First-principles data

r2SCAN run on ScNbO4 (space group P-4m2), on the lattice of YNbO4 (remark: doubtful) finished: CBM effective mass = 0.68 m0